hexagonal MgZr6Sn in P-6m2, hexagonal by PET-OMAD-S (machine-learned potential) -> shear modulus (Hill average) 38.63 GPa, Young's modulus (Hill average) 101.6 GPa, elastic constant C11 138.4 GPa, elastic constant C12 74.79 GPa, elastic constant C13 58.69 GPa, elastic constant C33 164.8 GPa
tetragonal Pd2AgGa in P4/mmm, tetragonal by LDA -> energy of formation -0.47 eV per atom
AuPS2 in Pm by r²SCAN+D3(BJ) -> lowest optical phonon at the zone centre (negative if imaginary) 103.8 cm⁻¹
cubic Be5Pt in F-43m, cubic, (001) biaxial strain, ε = -2.4% by HSE12 -> calculated band gap 0.42 eV
cubic NbMo3 in Fm-3m, cubic by WC (remark: without LO-TO splitting) -> top optical phonon 247 cm⁻¹
cubic HgHfF6 in Fm-3m, cubic by PBEsol (remark: doubtful) -> hole mass (harmonic mean over directions) 0.913 m_e
CdZnS2 in I-42d by PET-OMAD-S (machine-learned potential) -> mean lattice thermal conductivity at 300 K 11.90 W/(m K), lattice thermal conductivity across the c axis at 300 K 12.42 W/(m K), lattice thermal conductivity along the c axis at 300 K 10.86 W/(m K), mean lattice thermal conductivity at 300 K with a single isotope of each element 12.47 W/(m K)
rhombohedral Nb2Cr3Mo in R-3m, rhombohedral, (0001) biaxial strain, ε = +0.5% by r2SCAN -> density of states within about 0.2 eV of the Fermi level 1.078 states/eV per atom, energy relative to the unstrained cell 0.778 meV/atom, mean in-plane stress, positive in tension 1.403 GPa
orthorhombic InBiOTe in Cmme, orthorhombic, at p = 1.5 GPa by r2SCAN -> lattice constant a 5.733 Å, lattice constant b 5.695 Å, lattice constant c 11.71 Å, density 8.118 g/cm³, mean distance to the nearest neighbour 2.676 Å, mean distance from the In site to its 6 nearest neighbours 2.956 Å
tetragonal Ag2MgZnAs2 in P-4m2, tetragonal by r2SCAN -> density of states within about 0.2 eV of the Fermi level 0.064 states/eV per atom
Pt2InF8 in C2/m, +1% biaxial strain in the (010) plane by r2SCAN -> volume 15.5 Å³ per atom
tetragonal zinc aluminum selenide (ZnAl2Se4) in P-42m, tetragonal, -0.75% axial strain in the [110] direction by r2SCAN -> lattice constant a 5.428 Å, lattice constant c 5.660 Å, density 4.334 g/cm³, mean distance to the nearest neighbour 2.414 Å, shortest distance from Zn to its first shell of neighbours 2.457 Å, longest distance from Zn to its first shell of neighbours 2.459 Å [experimental value: unstrained ZnAl2Se4 (chalcopyrite type, I-4): density 4.37 g/cm³]
tetragonal ZrNbV2Ge2 in P4mm, tetragonal by HSEsol -> density of states within about 0.2 eV of the Fermi level 0.284 states/eV per atom
orthorhombic LaGeN2F in Cmcm, orthorhombic, -1.6% axial strain in the [100] direction by PET-OMat-S (machine-learned potential) -> energy relative to the unstrained cell 1.550 meV/atom, uniaxial stress, positive in tension -1.920 GPa
Cd7Se5Te2 in R3m by PET-OMat-S+D3(BJ) (machine-learned potential) -> lowest optical phonon at the zone centre (negative if imaginary) 14.58 cm⁻¹, mean lattice thermal conductivity at 300 K 2.547 W/(m K), lattice thermal conductivity across the c axis at 300 K 2.542 W/(m K), lattice thermal conductivity along the c axis at 300 K 2.556 W/(m K), mean lattice thermal conductivity at 300 K with a single isotope of each element 2.577 W/(m K)
triclinic YTiBr2Cl4 in P1, triclinic by PBEsol+SOC -> largest spin moment on one atom 0.853 μB, largest orbital moment on one atom, in size 0.060 μB